Calculations on Cu(CHO₂)(H₂O)₅⁺ (aq) (octahedral, doublet, ligand bound by 1 carboxyl O; ligand, in any protonation state: formate) with B3LYP-D4/C-PCM with no outer waters yield a bond length r(Cu–O) to the ligand's carboxyl group of 1.970 angstrom, a d_min(Cu–OH2) of 2.022 angstrom and a length of the longest copper–water bond of 2.365 angstrom.
Calculations on the aqueous species Cu(C₂O₄)(OH)²⁻ (linear, singlet, ligand bound by 1 carboxyl O; ligand, in any protonation state: oxalate) with B3LYP-D4/C-PCM with no outer waters yield a bond length r(Cu–O) to the ligand's carboxyl group of 1.886 angstrom and a Cu–O(hydroxo) bond length of 1.846 angstrom.
Calculations on [Cu(C₂H₄NO₂)(OH)(H₂O)₂](aq) (square pyramidal, doublet, ligand bound by 1 amine N and 1 carboxyl O; ligand, in any protonation state: glycinate) with B3LYP-D4/C-PCM with no outer waters yield a bond length r(Cu–O) to the ligand's carboxyl group of 1.983 angstrom, a Cu–N coordination bond length for the ligand's amine group of 2.035 angstrom, a Cu–O(hydroxo) bond length of 1.900 angstrom, a d_min(Cu–OH2) of 2.086 angstrom and a length of the longest copper–water bond of 2.409 angstrom.
Calculations on Cu(C₂F₃O₂)(H₂O)₅⁺ (aq) (octahedral, doublet, ligand bound by 1 carboxyl O; ligand, in any protonation state: trifluoroacetate) with B3LYP-D4/C-PCM with no outer waters yield a bond length r(Cu–O) to the ligand's carboxyl group of 1.986 angstrom, a d_min(Cu–OH2) of 2.021 angstrom and a length of the longest copper–water bond of 2.350 angstrom.